DFT results

| crystal | system | method | remark | lattice thermal conductivity κ_L at 300 K including only the force-constant perturbation of the defect [W m-1 K-1] |
|---|---|---|---|---|
| 4H-silicon carbide | substitutional hafnium impurity at the carbon site (HfC), 4H polytype, hexagonal (h) C site, charge +2, Hf relaxed off the site, like an interstitial beside a vacancy, no free-carrier scattering, 1e20 defects/cm³, averaged over directions | PBEsol (partly with r2SCAN force constants) + T-matrix and Boltzmann transport | the same calculation in r2SCAN missed its lab check on dopants that give free carriers; the defect's scattering is probably a little low; from a small supercell, whose images affect the defect strongly | 164 |